DFT results

(010) Al<sub>3</sub>Ni surface (#11), 7.2 Å film by PBE (remark: doubtful) → density of states within about 0.2 eV of the Fermi level 0.503 states/eV per atom